DFT results

vdW-DF2 gives La incorporated on the Sr sublattice (LaSr) in NbO$_6$Sr$_2$Ti (I4/m) (1 in 6) (remark: doubtful: it includes the strain energy of another functional's geometry) a substitution energy of 0.3 eV.
MACE-MPA-0 (machine-learned potential) predicts that Co$_5$Pd$_2$ (C2/m) has a volume of 12 Å³/atom.
DFT-LDA predicts that GaAlTe2 (P3m1) has a mean electron effective mass of 0.28 m_e.
revPBE predicts that Ge$_2$N$_2$O (Cmc2$_1$) (remark: doubtful: it includes the strain energy of another functional's geometry) has a formation energy of -0.4 eV/atom.
DFT (PBE) predicts that TiSn3O8 (C222) has a density of 5.409 g/cm³, a mean distance to the nearest neighbour of 2.020 Å, a lattice constant a of 5.610 Å, a lattice constant b of 10.37 Å, a lattice constant c of 5.614 Å and a mean distance from Sn to its 6 nearest neighbours of 2.084 Å.
DFT (PBE) predicts that Al$_4$As$_3$Sb (Cm) has a formation energy of -0.4 eV/atom.
DFT (PBEsol) gives CaCdF$_4$(11$\bar{2}$0) surface (R$\bar{3}$m) (5.7 Å film) a surface energy of 0.6 J/m2.
r2SCAN meta-GGA gives a neutral W-on-Mo antisite in WMo2Si6 (C222) (36-atom cell, from the pure elements) a formation energy of 0.6 eV.
r2SCAN+rVV10 predicts that a two-dimensional (2D) nanosheet of r-BN (R3m) (4 layers) has a mean electron effective mass of 0.47 m_e.
DFT (PBEsol) predicts that the (10-10) surface of C14 Mg2Y (P63/mmc) (10.4 Å film) has a work function of 3.4 eV.
HSE06@PBE predicts that a (001) thin film of HfO$_2$ (about 10 Å thick, with Se for the outermost O) has an ionization energy of 6.8 eV.
DFT-LDA gives NbSe$_2$TaTe$_2$ (Cm) a density of states within about 0.2 eV of the Fermi level of 0.788 states/eV per atom.
DFT (PBEsol) gives IrNi (P4/mmm) a density of 16.95 g/cm³, a mean distance to the nearest neighbour of 2.569 Å, a mean distance from Ir to its 12 nearest neighbours of 2.592 Å and a mean distance from Ni to its 12 nearest neighbours of 2.592 Å.
RPBE gives CuPt-ordered AsGa$_2$Sb(11$\bar{2}$0) surface (R3m) (8.5 Å film) an ionization energy of 4.7 eV.
DFT (PBEsol) gives CdO$_2$Pb (P2$_1$/m) a lattice constant a of 5.197 Å, a lattice constant b of 3.956 Å, a lattice constant c of 7.387 Å, a density of 7.803 g/cm³, a mean distance to the nearest neighbour of 2.198 Å and a β of the conventional cell of 99.80 °.
BLYP gives MgO$_2$Zn(11$\bar{2}$0) surface (P3m1) (6.5 Å film) a computed band gap of 2.3 eV. Experiment gives Mg0.5Zn0.5O (alloy) a band gap of 4.5 eV (film, metastable solid solution).
AM05 predicts that Ga$_2$NP (P3m1) has a density of states within about 0.4 eV of the Fermi level of 0.067 states/eV per atom.
rev-vdW-DF2 predicts that neutral antisite Sn on the Se sublattice (SnSe) (next to 3 Sn) in PtSe$_4$Sn (P$\bar{3}$m1) (24-atom cell, from the pure elements) (remark: doubtful: it includes the strain energy of another functional's geometry) has a formation energy of 0.9 eV.
DFT (PBEsol) predicts that Ge$_5$Si$_3$Sn$_2$ (Imm2) has a volume of 24 Å³/atom.
DFT (PBE) predicts that the (11-20) surface of AlBN2 (P3m1) (4.3 Å film) has an electron affinity of 3.1 eV.
PET-OMat-S (machine-learned potential) gives Zr2Ti2VN5 (Immm) (remark: not the ground state; without LO-TO splitting) a highest zone-center phonon frequency of 574 cm-1.
DFT (PBEsol) gives the (010) surface of La2PtAuAl6 (Cm) (4.3 Å film) a mean distance to the nearest neighbour of 2.616 Å, a distance between the film's outermost nuclei of 2.557 Å and a shortest distance between two atoms of 2.447 Å.
DFT (PBEsol) gives HfN$_4$NbTi$_2$ (C2/m) a density of states within about 0.4 eV of the Fermi level of 0.389 states/eV per atom.
DFT (PBEsol) predicts that beta-AgI (P6$_3$mc) has a lattice constant a of 4.559 Å and a lattice constant c of 7.449 Å. As measured, AgI (P63mc) has a = 4.58, c = 7.49 Å (hexagonal, X-ray diffraction).